Simulation summary

Formula	Symmetry	Case	Functional	Remark	Result
BiSbTe3	P2/m, No. 10	Ni in an interstitial position (Ni_i), alloy with ordered site occupancies	HSE06	a lower state may be missing; a further charge may be stable; this method missed its lab check	q_min (lowest stable charge state) 0.00 e
Si-Si bond cleavage in Si(SiH3)(OH)2-SiH3 (a cluster model of silicon) by OH⁻ in aqueous solution	-	4 additional explicit H₂O, etchant at 1 mol L⁻¹, associative reaction path	LC-ωPBE-D3(BJ)/SMD//B3LYP-D4	this method missed its lab check	Gibbs free energy barrier at 25 °C (largest rise from the reactants or any preceding minimum) 58.1 kJ mol⁻¹; base-10 logarithm of the per-bond Eyring rate in s⁻¹ at 25 °C and an etchant concentration of 1 mol L⁻¹ 2.6
gaseous CHBr2	-	name: dibromomethyl radical	binary-encounter-Bethe (BEB) theory on G0W0 levels//ωB97X-D3(BJ)	not checked against measurements	electron-impact total ionization cross section (TICS) at 10 eV 0.149 Å²; electron-impact total ionization cross section (TICS) at 12 eV 0.666 Å²; electron-impact total ionization cross section (TICS) at 15 eV 2.29 Å²; electron-impact total ionization cross section (TICS) at 20 eV 4.97 Å²; electron-impact total ionization cross section (TICS) at 30 eV 8.33 Å²; electron-impact total ionization cross section (TICS) at 50 eV 10.7 Å²
surface reaction Ir(CH2CHCH2)* + O* ⟶ Ir(CH2CHCH)* + OH* on the Ir(100) slab	-	-	harmonic transition-state theory on optB88-vdW//rev-vdW-DF2	the same calculation in rev-vdW-DF2 missed its lab check on barriers	log10 of the forward rate constant in s⁻¹ at 200 °C, per site at unit coverages 4.8; log10 of the forward rate constant in s⁻¹ at 300 °C, per site at unit coverages 6.1; log10 of the forward rate constant in s⁻¹ at 400 °C, per site at unit coverages 7.1; log10(k_rev/s⁻¹) at 300 °C, per site at unit coverages 4.3